At the r²SCAN ΔSCF on r²SCAN+rVV10 geometries level, a C atom (bonded to H, 2 C and Ru, and to Zr of the surface) of intact adsorbed Ru(EtCp)2 on hydroxylated monoclinic ZrO2(-111), with 4.5 bridging OH per nm² (coverage 0.75 per nm²) (remark: its lab check passed, but had no case like this) shows a C 1s binding energy (referenced to the vacuum level of the adsorbate-free surface, calibrated to one measured line) of 289.18 eV. At the PBEsol ΔSCF on r²SCAN+rVV10 geometries level, a C atom (in C10H16, which has no bond to the surface; bonded to H and 3 C) of reacted Sr(C5Me5)2 (split into C10H15Sr (on O) and C10H16 (with H from the slab, with no bond to the surface)) on α-cristobalite SiO2(101) with 4.9 single silanols per nm² (coverage 0.61 per nm²) (remark: its lab check passed, but had no case like this; other products may be lower) shows a C 1s binding energy (referenced to the vacuum level of the adsorbate-free surface, calibrated to one measured line) of 290.12 eV. At the HSE06 ΔSCF on r²SCAN+rVV10 geometries level, a C atom (bonded to 3 H and C; one of 2 alike) of intact adsorbed AlMe2(OiPr) on pristine monoclinic HfO<sub>2</sub>(-111) (surface coverage 0.76 nm⁻²) (remark: its lab check passed, but had no case like this) shows a C 1s binding energy (referenced to the vacuum level of the adsorbate-free surface, calibrated to one measured line) of 289.94 eV. At the PBEsol ΔSCF on r²SCAN+rVV10 geometries level, a C atom (in C8H25HfN4; bonded to 3 H and N; C-N 1.48 Å; one of 4 alike) of reacted Hf(NMe2)4 (turned into C8H26HfN4O (with H2O from the slab, on Ge and O)) on (OH + H)/Ge(100)-(2×1) (one pair per dimer, all OH on one side of the row) (surface coverage 0.78 nm⁻²) (remark: its lab check passed, but had no case like this; other products may be lower) shows a C 1s binding energy (referenced to the vacuum level of the adsorbate-free surface, calibrated to one measured line) of 289.82 eV. According to r²SCAN ΔSCF on r²SCAN+rVV10 geometries, a C atom (in a molecule with no bond to the surface; bonded to H and 2 C) of intact adsorbed 2,2,6,6-tetramethyl-3,5-heptanedione (enol) on hydroxylated α-Al2O3(0001), with 15.3 bridging OH per nm² (coverage 0.73 per nm²) (remark: its lab check passed, but had no case like this) has a C 1s binding energy (referenced to the vacuum level of the adsorbate-free surface, calibrated to one measured line) of 289.40 eV. At the r²SCAN ΔSCF on r²SCAN+rVV10 geometries level, a C atom (in C8H20N2Si; bonded to 2 H, N and C; C-N 1.47 Å, C-C 1.52 Å; one of 2 alike) of reacted SiH2(NEt2)2 (split into C8H20N2Si (on O and Ru) and 2 × H (on Ru)) on Ru(0001), with a quarter layer of O in hcp hollows (2×2) (coverage 0.57 per nm²) (remark: its lab check passed, but had no case like this; other products may be lower) shows a BE(C 1s) relative to the Fermi edge with single-line experimental calibration of 285.37 eV. According to r²SCAN ΔSCF on r²SCAN+rVV10 geometries, a C atom (in C8H18N2Ni; bonded to 2 N and C) of the adsorbed product of the step Si-H* + Ni(iPr-amd)2 → Si-Ni(iPr-amd)* + HiPr-amd (iPr-amd = N,N'-diisopropylacetamidinato) on Si(100)-(2×1) with two H atoms per dimer, one at each end (surface coverage 0.85 nm⁻²) (remark: its lab check passed, but had no case like this; the product may have lower forms; less sure, as electrons probably drifted into a level that the hole pulls down) has a C 1s binding energy (referenced to the vacuum level of the adsorbate-free surface, calibrated to one measured line) of 291.17 eV. At the r²SCAN ΔSCF on r²SCAN+rVV10 geometries level, a C atom (in C5H5; bonded to H and 2 C, and to Si of the surface) of reacted MgCp2 (split into C5H5Mg (on N and Si) and C5H5 (on Si)) on clean β-Si<sub>3</sub>N<sub>4</sub>(0001) surface (surface coverage 0.67 nm⁻²) (remark: its lab check passed, but had no case like this; the surface is metastable, as it has a lower form; other products may be lower) shows a C 1s binding energy (referenced to the vacuum level of the adsorbate-free surface, calibrated to one measured line) of 289.50 eV. According to RPBE ΔSCF on r²SCAN+rVV10 geometries, a C atom (in CH3N; bonded to 3 H and N) of the adsorbed product of the step NMe2* → NMe* + CH3* (earlier: NMe2 is adsorbed alone) on bare Co(0001) (coverage 1.19 per nm²) (remark: its lab check passed, but had no case like this; the product may have lower forms) has a BE(C 1s) relative to the Fermi edge with single-line experimental calibration of 285.15 eV. At the r²SCAN ΔSCF on r²SCAN+rVV10 geometries level, a C atom (in CH3; bonded to 3 H, and to Si of the surface) of reacted InMe3 (split into CH3In (on Ge and Si), CH3 (on Ge) and CH3 (on Si)) on clean Si<sub>0.5</sub>Ge<sub>0.5</sub>(100)-p(2×2) with buckled dimers (surface coverage 0.82 nm⁻²) (remark: its lab check passed, but had no case like this; one random arrangement of the alloy; other products may be lower) shows a C 1s binding energy (referenced to the vacuum level of the adsorbate-free surface, calibrated to one measured line) of 288.89 eV. According to r²SCAN ΔSCF on r²SCAN+rVV10 geometries, a C atom (bonded to 2 H, C and Ga, and to Ta of the surface) of intact adsorbed GaEt3 on bare cubic TaN(100), distorted (coverage 0.65 per nm²) (remark: its lab check passed, but had no case like this; the thin slab distorts; the surface is metastable, as it has a lower form; the slab is probably too thin, so it may be 0.4 eV off) has a BE(C 1s) relative to the Fermi edge with single-line experimental calibration of 284.60 eV. According to r²SCAN ΔSCF on r²SCAN+rVV10 geometries, a C atom (bonded to 2 H, C and Si) of intact adsorbed Si(nPr)Cl3 on bare W(110) (coverage 0.88 per nm²) (remark: its lab check passed, but had no case like this; at best metastable, as a reacted form is lower) has a BE(C 1s) relative to the Fermi edge with single-line experimental calibration of 284.72 eV. At the RPBE ΔSCF on r²SCAN+rVV10 geometries level, a C atom (in C6H18N3Ti; bonded to 2 H, N and C; one of 2 alike) of the adsorbed product of the step N-Ti(NEtMe)3* + NH3 → N-Ti(NH2)(NEtMe)2* + HNEtMe (earlier: Ti(NEtMe)4 binds at N-H and loses NEtMe as HNEtMe) on fully NH-covered TiN(111), with NH on the N sites that continue the bulk lattice (surface coverage 1.08 nm⁻²) (remark: its lab check passed, but had no case like this; an idealized termination; the product may have lower forms; the hole is probably overscreened in this small cell) shows a BE(C 1s) relative to the Fermi edge with single-line experimental calibration of 286.11 eV. According to HSE06 ΔSCF on r²SCAN+rVV10 geometries, a C atom (in C9H17N2Zr; bonded to 3 H and N; one of 4 alike) of the adsorbed product of the step O-H* + ZrCp(NMe2)3 → O-Zr(C5H5)(NMe2)2* + HNMe2 on amorphous Ta<sub>2</sub>O<sub>5</sub> with 4.7 OH groups/nm² (surface coverage 0.79 nm⁻²) (remark: its lab check passed, but had no case like this; one small patch, and a learned potential made the glass; the surface is metastable, as it has a lower form; the product may have lower forms) has a C 1s binding energy (referenced to the vacuum level of the adsorbate-free surface, calibrated to one measured line) of 290.63 eV. According to HSE06 ΔSCF on r²SCAN+rVV10 geometries, a C atom (in CH3; bonded to 3 H, and to Zn of the surface) of reacted GaMe3 (split into C2H6Ga (on F and O) and CH3 (on Zn)) on wurtzite ZnO(10-10) face after fluorination to 11.9 F atoms per nm² (surface coverage 0.75 nm⁻²) (remark: its lab check passed, but had no case like this; the surface is metastable, as it has a lower form; other products may be lower) has a C 1s binding energy (referenced to the vacuum level of the adsorbate-free surface, calibrated to one measured line) of 289.94 eV. According to RPBE ΔSCF on r²SCAN+rVV10 geometries, a C atom (bonded to 2 H and C, and to Pt of the surface; one of 2 alike) of intact adsorbed C2H4 on bare Pt(111) surface (surface coverage 0.94 nm⁻²) has a BE(C 1s) relative to the Fermi edge with single-line experimental calibration of 283.38 eV. At the PBEsol ΔSCF on r²SCAN+rVV10 geometries level, a C atom (in C3CoO3; bonded to O and Co, and to Ti of the surface; one of 2 alike) of reacted Co(CO)3(NO) (split into C3CoO3 (on Si and Ti), N (on Si and Ti) and O (on Si and Ti)) on clean C54 TiSi<sub>2</sub>(001) surface (surface coverage 0.64 nm⁻²) (remark: its lab check passed, but had no case like this; the thin slab distorts; the surface is metastable, as it has a lower form; other products may be lower) shows a BE(C 1s) relative to the Fermi edge with single-line experimental calibration of 286.22 eV. According to r²SCAN ΔSCF on r²SCAN+rVV10 geometries, a C atom (bonded to 3 H and Al; one of 2 alike) of intact adsorbed AlMe2Cl on AlN(10-10) fully covered with Al-OH and N-H groups (one OH per top Al, one H per top N) (surface coverage 1.08 nm⁻²) (remark: its lab check passed, but had no case like this; the surface is metastable, as it has a lower form) has a C 1s binding energy (referenced to the vacuum level of the adsorbate-free surface, calibrated to one measured line) of 287.84 eV. At the r²SCAN ΔSCF on r²SCAN+rVV10 geometries level, a C atom (in C4CrO4; bonded to O and Cr, and to 2 Ir of the surface) of reacted Cr(CO)6 (split into C4CrO4 (on Ir), CO2 (with O from the slab, with no bond to the surface) and CO (on Ir)) on Ir(111)-(2×2) with 0.25 ML of O in fcc sites (surface coverage 0.98 nm⁻²) (remark: its lab check passed, but had no case like this; other products may be lower) shows a BE(C 1s) relative to the Fermi edge with single-line experimental calibration of 285.66 eV. At the PBEsol ΔSCF on r²SCAN+rVV10 geometries level, a C atom (bonded to H and 2 C) of intact adsorbed acetylacetone (enol) on fluorinated anatase TiO<sub>2</sub>(101) bearing F at 5.2 terminal and 5.2 bridging sites per nm² (surface coverage 0.86 nm⁻²) (remark: its lab check passed, but had no case like this; a bond of the surface opens) shows a C 1s binding energy (referenced to the vacuum level of the adsorbate-free surface, calibrated to one measured line) of 291.29 eV. According to LAK ΔSCF on r²SCAN geometries, an added C atom (bonded to 1 Ta at 1.82 Å and 2 Al at 1.94 to 2.10 Å; 2.1 Å into the amorphous Al2O3 from the electrode's outer plane) at C on O's site (2.1 Å into the amorphous Al2O3 from the electrode's outer plane) in a stack of TaN(001)–amorphous Al<sub>2</sub>O<sub>3</sub>–TaN(001) junction with O added at an areal density of 4.8 nm⁻² (remark: atoms' shifts narrowly missed their lab check; one small model of the interface; the stack has a lower, rebuilt form; the oxide's binding energies are probably too high) has a C 1s XPS peak position in binding energy (E<sub>F</sub> = 0, calibrated to one measured peak) of 280.72 eV. At the RPBE ΔSCF on r²SCAN+rVV10 geometries level, a C atom (in C10H9Ni; bonded to H and 2 C, and to Mo of the surface; one of 3 alike) of reacted NiCp2 (split into C10H9Ni (on Mo) and H (on Mo)) on bare Mo(110) surface (surface coverage 0.89 nm⁻²) (remark: its lab check passed, but had no case like this; other products may be lower) shows a BE(C 1s) relative to the Fermi edge with single-line experimental calibration of 283.87 eV. According to RPBE ΔSCF on r²SCAN+rVV10 geometries, a C atom (bonded to 3 F, and to Si of the surface) of intact adsorbed CF3 on pristine NiSi(010) in the Pnma setting with b as the smallest lattice parameter (surface coverage 0.89 nm⁻²) (remark: its lab check passed, but had no case like this; the thin slab distorts; the surface is metastable, as it has a lower form; at best metastable, as a reacted form is lower) has a BE(C 1s) relative to the Fermi edge with single-line experimental calibration of 290.00 eV.